CuGePS [R3m], +2.25% shear strain between [1-100] and [11-20]
functional: PBEsol
lowest optical phonon at the zone centre (negative if imaginary): 71.61 cm⁻¹

Zr$_{5}$TaIr$_{2}$ intermetallic [P$\bar{4}$m2], in the Ti$_{5}$TaIr$_{2}$ lattice
functional: PBEsol
resistivity at 300 K: 29 μΩ cm